Simulation summary

In-Ga-Zn oxide (amorphous, 1:3:6 metal atomic ratio), Ga atom (bonded to 4 O; 3.02 Å from the defect) at an O vacancy holding one H (charge -1; as H on metal; the missing O was bonded to 1 Ga and 3 Zn; nearest metals Zn at 1.5 Å, Ga at 1.7 Å, Zn at 2.0 Å, Zn at 2.3 Å and Ga at 3.4 Å)
functional: HSE06 on r2SCAN geometries
remark: such values missed their lab check; a learned potential made the glass; metals trap two of the electrons, and in HSE06 such forms are almost never as stable as charge +1
nuclear quadrupole coupling constant C_Q of ⁷¹Ga: 13.5 MHz

hydroxylated (0001) surface of α-Al$_{2}$O$_{3}$ with OH coverages of 5.1 nm⁻² (terminal) and 5.1 nm⁻² (bridging), surface O atom (bonded to 2 H and Al; donating an H bond to Cl; level with the adsorbate-free surface's top heavy atom; one of 2 alike) beside reacted HCl (split into Cl (with no bond to the surface) and H (on O)), adsorbed at a surface density of 0.73 × 10¹⁴ per cm²
functional: PBEsol ΔSCF on r2SCAN+rVV10 geometries
remark: its lab check passed, but had no case like this; other products may be lower
O 1s core ionization energy (relative to the vacuum level of the surface with no adsorbate, calibrated using one experimental peak): 540.29 eV
O 1s binding energy shift relative to the substrate peak: 3.78 eV

S_Rh at the Σ3 (112)[1$\bar{1}$0] STGB in CsCl-type RhAl, 1 solute atom per 0.87 nm²
functional: r2SCAN
remark: not checked against measurements
segregation energy at the most stable site, relative to a substitutional site in bulk RhAl (negative = favorable segregation): -1.40 eV

an extra Cl atom in amorphous Ru80P20, mean over cells, most stable site half filled in equilibrium with ideal Cl2 gas
functional: RPBE on rescaled r2SCAN geometries
remark: not checked against measurements; a most stable site has a host atom moved to another place, and a lower one may have been missed; a site's energy may be too low, if the glass itself settled; a learned potential made the glass
lg(p$_{gas}$/bar) at 25 °C: 78.7
lg(p$_{gas}$/bar) at 100 °C: 64.8
lg(p$_{gas}$/bar) at 400 °C: 40.0

diamond cubic Si, nearest-neighbor Au$_{Si}$–Mn$_{i}$ pair, energetically preferred configuration in each charge state
functional: HSE06
CTL (0/-1) referenced to the valence band edge, cell volume changed hydrostatically by -1.5%: 0.826 eV
CTL (0/-1) referenced to the valence band edge, cell volume changed hydrostatically by +1.5%: 0.816 eV
thermodynamic transition level 0/-1 above the valence band edge for -2% biaxial strain on (001), in the most stable defect orientation: 0.812 eV
thermodynamic transition level 0/-1 above the valence band edge for +2% biaxial strain on (001), in the most stable defect orientation: 0.749 eV
CTL (0/-1) from the valence band edge at -1% strain, [110] uniaxial loading, most favourable orientation: 0.809 eV
CTL (0/-1) from the valence band edge at +1% strain, [110] uniaxial loading, most favourable orientation: 0.802 eV

B1 MgO, nearest-neighbor B$_{Mg}$–Ti$_{Mg}$ pair, charge -1, spin 1, about Cs symmetry, nucleus: O with 5 Mg at 1.98 to 2.06 Å, 4.7 Å from the atom with the most spin
functional: HSE06
integrated p spin density inside the atomic PAW sphere: 0.004 electrons

cubic BN, F$_{i}$, in the q = +1 charge state
functional: PBEsol (partly with r2SCAN force constants) + T-matrix
remark: not checked against measurements; the defect's scattering is probably a little low; a charged defect's resonance can depend on the cell's size; from a small supercell, whose images affect the defect strongly
lowest phonon scattering resonance frequency (sharp or broad) from phase-shift analysis: 4.4 THz

hydroxyl-covered monoclinic ZrO$_{2}$($\bar{1}$11) with a bridging OH density of 4.5 × 10¹⁴ cm⁻², O atom (bonded to C) of intact adsorbed CO, adsorbed at a surface density of 0.75 × 10¹⁴ per cm²
functional: r2SCAN ΔSCF on r2SCAN+rVV10 geometries
remark: not checked against measurements; less sure, as electrons probably drifted into a level that the hole pulls down
O 1s binding energy shift relative to O bonded to C in gas-phase CO: -2.40 eV
core-hole screening part of the O 1s CLS relative to O bonded to C in an isolated CO molecule: -2.85 eV

amorphous gallium zinc oxide with an atomic Ga:Zn ratio of 5:1, O atom (bonded to 2 Ga and 2 Zn; 2.45 Å from the defect) at an O vacancy (charge +2; the missing O was bonded to 4 Ga; nearest metals Ga at 2.0 Å, Ga at 2.1 Å, Ga at 2.3 Å, Ga at 2.4 Å and Ga at 3.6 Å)
functional: r2SCAN
remark: not checked against measurements; a learned potential made the glass; without the cell's charged background, about 0.2 eV higher per unit of positive charge; with the core hole its sign may differ
initial-state contribution to the O 1s binding energy shift from the average over O atoms in the defect-free film: 0.60 eV
initial-state ΔBE(O 1s) vs. the same atom without the defect: 0.51 eV

an O vacancy with 2 N in place of 2 O beside it near the interface of monoclinic HfO2(001) on amorphous SiO2, 0.7 Å into the monoclinic HfO2 from interface 1
functional: HISS
remark: one site in one model; a nearby site is lower; a lower state of another sort isn't counted; the same calculation in HSE06 missed its lab check
(+2/0) charge transition level above the VBM of monoclinic HfO$_{2}$: 2.74 eV

GeSe$_{2}$ with an amorphous structure, one Ne atom, at the bottleneck of one simulation cell, centered 2.62 Å from the nearest atom of the unperturbed glass, shortest guest–host contact Ne···Se 2.84 Å
functional: r2SCAN on r2SCAN+rVV10 geometries
remark: not checked against measurements; a learned potential made the glass
permeation barrier (highest point on the lowest-barrier path through the glass, relative to the free gas): 0.40 eV
overall diffusion barrier along the optimal minimum-energy path (MEP) through the glass, referenced to the lowest-energy site: 0.45 eV

Cl in place of Ti at the coincidence-lattice heterointerface of C54 TiSi$_{2}$(001) and N-terminated wurtzite AlN(000$\bar{1}$), one solute atom in 0.79 nm², cells matched 4:9 at the surfaces, in-plane twist 0.1°, AlN strains 2.5% and 1.9%, abc setting ordered shortest to longest
functional: RPBE
remark: the same calculation in r2SCAN missed its lab check; an idealized interface, with no sites tried inside the AlN; may depend strongly on the coverage; the conductor would break within itself first; the fracture surfaces are metastable
ΔW$_{sep}$ per solute atom (Rice-Wang), solute on the TiSi$_{2}$ fracture surface, negative for embrittlement: -4.43 eV

bare Cu(111) surface, surface Cu atom (bonded to 9 Cu, and to In of the adsorbate; level with the adsorbate-free surface's top heavy atom; one of 3 alike) beside intact adsorbed InCp, adsorbed at a surface density of 1.14 × 10¹⁴ per cm²
functional: r2SCAN+rVV10
smallest bond length d(Cu–Cu): 2.48 Å
longest Cu–Cu bond: 2.57 Å
Cu–In(ads) bond length: 2.61 Å

monoclinic (P21/c) HfO2 with La on 3.12% of the cation sites and H on 1.56% of the anion sites, stress-free, one quasi-random Hf31LaO63H cell
functional: r2SCAN
remark: not checked against measurements
smallest pseudocubic lattice constant: 5.133 Å
b$_{pc}$ (a$_{pc}$ ≤ b$_{pc}$ ≤ c$_{pc}$): 5.194 Å
longest pseudocubic lattice parameter: 5.305 Å

short-circuited metal-insulator-metal stack (metal: W(110), insulator: wurtzite Al$_{0.67}$Sc$_{0.33}$N(0001)), 8 cation planes thick, ordered alloy with zigzag chains of the rarer cation, bcc W strained to fit the film, abrupt single-domain model, with 2/3 N added for each outermost cation at its top interface, polarized toward the top interface
functional: HSE06 band edges on the r2SCAN+rVV10 line-up
remark: this method missed its lab check
electron Schottky barrier height with polarization pointing away from the interface: 1.27 eV
n-type SBH (polarization into the interface): 2.36 eV
Φ$_{p}$ (P pointing away from the interface): 3.00 eV
hole Schottky barrier height with polarization pointing toward the interface: 1.90 eV

glassy In$_{2}$O$_{3}$, In atom (neighbours O at 2.10, 2.11 and 2.19 Å; H at 1.87 and 1.91 Å; nearest metal In at 3.16 Å; 1.87 Å from the defect) at an O vacancy holding two H (charge 0; as two H on metals; the missing O was bonded to 4 In; nearest metals In at 2.1 Å, In at 2.2 Å, In at 2.4 Å, In at 2.9 Å and In at 3.9 Å)
functional: r2SCAN ΔSCF
remark: not checked against measurements; a learned potential made the glass
In 3d binding energy relative to the average for indium in the defect-free film: 0.24 eV

CaMgSi$_{2}$O$_{6}$ with an amorphous structure, one H2 molecule, at one cell's bottleneck, in a ring of 2 Mg, 3 Si and 5 O atoms, centred 2.01 Å from the nearest atom of the undisturbed glass, closest contact H to O 2.16 Å, at the transition state
functional: r2SCAN+rVV10
remark: a learned potential made the glass; one of the path's saddles is unconfirmed, so the barrier may be too low
rigid-host harmonic ω$_{max}$ of the guest: 4430 cm-1
2nd highest harmonic frequency of the guest (host atoms fixed): 890 cm-1
ω$_{harm}$ of the guest (3rd highest mode, fixed host): 580 cm-1
4th highest guest harmonic frequency in the frozen-host approximation: 430 cm-1
5th highest guest harmonic frequency in the frozen-host approximation: 220 cm-1

amorphous SnO2, one He atom
functional: transition-state theory on rev-vdW-DF2 on r2SCAN+rVV10 geometries
remark: not checked against measurements; a learned potential made the glass; uncertain by an order of magnitude or more; a real film may be far more permeable
base-10 logarithm of the dilute-gas permeability P in mol/(m s Pa) at 25 °C, median across 5 cells: -42.4
base-10 logarithm of the dilute-gas permeability P in mol/(m s Pa) at 200 °C, median across 5 cells: -31.7
base-10 logarithm of the dilute-gas permeability P in mol/(m s Pa) at 400 °C, median across 5 cells: -26.3

the product complex of the gas-phase ligand exchange RhH2Cl + AlH3 → RhH3 + AlH2Cl, singlet
functional: ωB97X-D3(BJ)
length of the Rh–Cl bond that is cleaved in the reaction: 3.82 Å
Mayer bond order for the rhodium–chlorine bond that undergoes cleavage in the reaction: 0.02
length of the Al–H bond that is cleaved in the reaction: 2.14 Å
Mayer bond order for the aluminum–hydrogen bond that undergoes cleavage in the reaction: 0.15
Rh-H internuclear distance for the bond formed in going from reactants to products: 1.52 Å
MBO of the Rh–H bond that forms in the reaction: 0.81

amorphous-state HfF$_{4}$, reaction HfH3* + F* + SiH4(g) → HfH4* + SiH3F(g) at a top Hf atom (originally bonded to 6 F), cell area 1.39 nm²
functional: HSE06-D3(BJ)//r2SCAN+rVV10
remark: not checked against measurements; includes a rearrangement of the surface; one site of one small amorphous model
ΔE$_{uptake}$ of the ligand: 0.94 eV

single tin atom on the (0001) face of titanium
functional: RPBE
remark: the same calculation in r2SCAN+rVV10 missed its lab check on barriers
E$_{d}$ (hopping, easiest direction): 0.032 eV

H$_{2}$O$_{2}$ cleavage of the In-N bond in InF$_{2}$(H$_{2}$O)-NHIn(OH)$_{2}$(H$_{2}$O), a cluster model of InN, in aqueous solution, with the O-O bond of H$_{2}$O$_{2}$ left intact, alternative path (not the lowest found) with the incoming ligand adding to the metal first, 3 extra explicit waters, 1 M etchant
functional: PBE0-D3(BJ)/SMD//B3LYP-D4
remark: this method missed its lab check; the metal has fewer neighbors than in many solids, so may react far more easily than its film; the metal may hold too few waters; ωB97M-V's barriers on metals are below measured ones; forms with a further bridge, which can be much lower, were left out
effective activation Gibbs energy at 25 °C (maximum rise above the lowest preceding minimum, reactants included): 66.6 kJ/mol

hydroxylated monoclinic HfO$_{2}$($\bar{1}$11) with 2.3 terminal and 2.3 bridging OH/nm², reaction O-GaEt2* + H2O → O-GaEt(OH)* + C2H6 (co-reactant's ligand exchange; following O-H* + GaEt3 → O-GaEt2* + C2H6; the grafted Ga is bonded to one O and one OH of the surface), surface supercell of 1.31 nm²
functional: r2SCAN+rVV10
remark: this method missed its lab check on barriers; a higher saddle may lie on the way; the barrier may be largely the molecule's release from another site; the saddle covers only a later part of the step
activation barrier relative to the adsorbed state: 1.35 eV
apparent activation energy (TS relative to the separated reactants): -0.09 eV

monolayer AgLaP₂Se₆ in the CuInP₂S₆ structure, relaxed from a polar start, dipole pointing down
functional: r2SCAN+rVV10
remark: not checked against measurements; another form is lower than the polar one
valence band maximum relative to the vacuum above (at M): -6.163 eV
CB edge position (K point) vs. top vacuum level: -4.031 eV